Calculated properties

| Formula | Space group | Method | Magnetization M [μB/atom] |
|---|---|---|---|
| CuFeV$_4$O$_{12}$ | P-1 | LDA | 0.28 |